[r2SCAN] Eu3PaO6 (space group R-3, no. 148): Eu magnetic moment = 6.43 μB
[r2SCAN with spin–orbit coupling] RbBaPaSe4 (space group I4mm, no. 107): SOC-induced valence-band spin splitting = 0.00 meV, k-linear spin-splitting coefficient of the valence band = 0.05 eV Å, spin splitting Δ_CB = 0.00 meV
[r2SCAN] Pd2Au2Zn5 (space group P-1, no. 2): stiffness matrix element C24 = 21.3 GPa, stiffness matrix element C25 = 2.4 GPa, stiffness matrix element C26 = 1.0 GPa, stiffness matrix element C34 = -4.2 GPa, stiffness matrix element C35 = -16.2 GPa, stiffness matrix element C36 = -9.6 GPa
[GW (G₀W₀@r2SCAN)] chalcopyrite MgSnSb2: calculated energy band gap = 1.13 eV
[r2SCAN] Hf3NiP2 (space group Pnma, no. 62): free-carrier plasma frequency = 2.81 eV, RMS Fermi velocity = 3.37 ×10⁵ m/s, product of electrical resistivity ρ and carrier mean free path λ = 22.6 ×10⁻¹⁶ Ω m², ħω_p,min = 2.06 eV, largest principal plasma frequency = 3.64 eV, product of bulk resistivity and mean free path (ρ_0λ) along the optimal axis = 13.8 ×10⁻¹⁶ Ω m²
[r2SCAN+rVV10] NaH4I (space group Immm): mean Na Bader volume = 10.1 Å³, mean H Bader volume = 10.4 Å³, mean I Bader volume = 61.6 Å³
[r2SCAN] Sc6Co2Ni (space group Immm): NN Co–Co separation = 2.13 Å, Sc–Co nearest-neighbor distance = 2.51 Å, Sc–Ni nearest-neighbor distance = 2.73 Å
[r2SCAN] PuSi2 (space group P6/mmm): NN Si–Si separation = 2.32 Å, Pu–Si nearest-neighbor distance = 3.07 Å
[r2SCAN+rVV10] PtIrSe4 (space group P2/m, no. 10), 193Ir Mössbauer spectrum: Ir Mössbauer isomer shift with respect to iridium metal = -0.44 mm/s
[r2SCAN] Y8NiSe4S3 (space group R-3m, no. 166): C_abs/V of a small sphere in water (400–700 nm) = 26 μm²/μm³, C_abs/V of a small sphere in water (700–1350 nm) = 13 μm²/μm³
[r2SCAN+U] Mn3CrSn2(PO4)6 (space group P1, no. 1): energy separation to the next valence band of the same spin = 0.05 eV
[r2SCAN] PaUAs4 (space group P4mm, no. 99): ρλ along the worst axis = 94.2 ×10⁻¹⁶ Ω m²